Simulation summary

formula & symmetry & case & expt. & functional & remark & result \\
\hline
TiSnS4 & C2/m & sheet, 3 layers & - & PBE+D3(BJ) & - & calculated E$_g$ 0.00 eV \\
tungsten mononitride & P6$_3$mc & (10$\bar{1}$0) face, 7.5 Å slab & - & PBE & doubtful: it includes the strain energy of another functional's geometry & specific surface energy 1.34 J m⁻² \\
W$_4$Se$_5$Te$_3$ & Pm & - & - & LDA & - & calculated widest DOS gap near the Fermi level E$_F$ 0.830 eV; calculated occupied-unoccupied gap 0.830 eV \\
VCoB$_2$ & I$\bar{4}$m2 & - & - & vdW-DF-cx & doubtful: it includes the strain energy of another functional's geometry & formation energy per atom -0.64 eV/atom \\
InBP$_2$ & P3m1 & - & - & r2SCAN & - & calculated E$_g$ 0.00 eV \\
TaVN2 & P-6 & Nb substituting for Ta (site 1 of 3), 16.7% Nb & - & PBEsol & - & N(E) within ~0.4 eV of E$_F$ 0.237 states/eV per atom \\
HfZrIn$_2$ & P2$_1$/m & (010) face, 8.2 Å slab & - & PBEsol & - & N(E) within ~0.2 eV of E$_F$ 0.946 states/eV per atom \\
In4AlP4Sb & Cm & (010) surface, 4.2 Å film & - & MACE-MPA-0 (machine-learned potential) & - & specific surface energy 0.46 J m⁻² \\
Ga$_2$AlP$_2$As & P3m1 & - & - & r2SCAN & - & calculated widest DOS gap near the Fermi level E$_F$ 1.567 eV; calculated occupied-unoccupied gap 1.567 eV \\
RhCuF$_8$ & Imm2 & - & - & SevenNet-l3i5 (machine-learned potential) & - & volume per atom 14.4 Å3/atom \\
rock-salt HfN & Fm-3m & (001) surface, 6.7 Å film & HfN (Fm-3m): work function 3.7 eV & BLYP & - & work function 1.62 eV \\
Sb$_4$SeTe$_5$ & C2/m & free-standing 2D crystal, 1 layer thick & - & HSE06@PBE & - & EA 4.11 eV \\
C₂PrRu₃ & P6/mmm & - & - & PBE & - & lattice parameter a 5.529 Å; c-axis length 2.881 Å; D$_{calc}$ 10.19 g cm⁻³; average distance from each atom to its closest neighbor 2.272 Å; average distance between Pr and its 20 nearest neighbours 3.116 Å \\
WMoSi$_4$ & Cmmm & - & - & PBE & without LO-TO splitting & maximum zone-center phonon frequency (no LO-TO splitting) 430 cm-1 \\
wurtzite gallium(III) antimonide & P6$_3$mc & (11$\bar{2}$0) face, 12.8 Å slab & GaSb (cubic, F-43m): electron affinity 4.06 eV (300 K) & LDA & - & EA 4.15 eV \\
ReMoO$_6$ & P4mm & vanadium incorporated on the molybdenum sublattice, 1-in-4 replacement & - & PBE & doubtful & substitution energy E$_{sub}$ -0.39 eV \\